Simulation summary

compound; functional; remark; segregation energy from its most stable site in bulk W (negative if bound) [eV]
C diffusion along the bcc W Σ5[001](310) STGB; RPBE; the same calculation in r2SCAN missed its lab check; -2.59